TiAg2KCsTe4 (Pma2, no. 28) by PBEsol → energy of mixing from Cs2Ag2TiTe4 and K2Ag2TiTe4 in the P42/mcm structure 3.669 meV/atom